DFT results

- hydroxylated α-cristobalite SiO2(101) (single silanols, 4.9 OH/nm²), band of the skeletal bend at CH bonded to two C and Ir (mixed with the skeletal bend at Ir bonded to four C and O; the 3rd highest in wavenumber of 4 such; one mode per cell) at the reacting site after the step O-H* + Ir(MeCp)(chd) → O-Ir(chd)* + MeCpH (chd = 1,3-cyclohexadiene), 1.6 nm² supercell: r2SCAN+rVV10 (remark: not checked against measurements; the product may have lower forms) infrared intensity (per cell, field normal to the surface) 0.1 km/mol